First-principles data

Formula	System	Functional	Remark	Cl 2p3/2 core ionization energy (relative to the vacuum level of the surface with no adsorbate, calibrated using one experimental peak) [eV]
monoclinic ZrO2(-111) hydroxylated to 4.5 bridged OH groups/nm²	Cl atom (bonded to Al) of intact adsorbed AlCl3, coverage = 0.75/nm2	PBEsol ΔSCF on r2SCAN+rVV10 geometries	its lab check passed, but had no case like this; a bond of the surface opens	202.75